DFT results

Pd$_{5}$PbBi in I4/mmm, no. 139
functional: r²SCAN
density: 12.62 g/cm³
energy above competing phases: 22 meV/atom
cohesive energy: 3.93 eV/atom
states at Fermi level: 0.38 per eV per atom

CsKO in P213
functional: r²SCAN+rVV10
formation energy: -1.16 eV/atom

Ag3VS4 in P-43m
functional: r²SCAN
density: 3.90 g/cm³
energy above competing phases: 31 meV/atom
cohesive energy: 3.60 eV/atom

TaN2H in R3m
functional: r²SCAN+rVV10
magnetic moment: 0.00 μB/atom

Ba2Sc4Os2SnGe in P4/nmm
functional: GGA-PBEsol
bulk modulus: 56 GPa

ordered Sc$_{0.125}$Ga$_{0.875}$N in Cm, no. 8, (023) facet
functional: r²SCAN
surface energy: 1.79 J/m2

FeNi$_{2}$Zn in Fm-3m, no. 225
functional: r²SCAN
density: 8.60 g/cm³
energy above competing phases: 47 meV/atom
cohesive energy: 3.99 eV/atom
states at Fermi level: 0.97 per eV per atom

MnAuTe$_{4}$ in P2/m, no. 10
functional: GGA-PBEsol
shear modulus: 23 GPa
Young's modulus: 58 GPa